{"compound": "Ga3PtSc2", "space_group": "Fmmm", "method": "r2SCAN", "volume [Å³ per atom]": 17}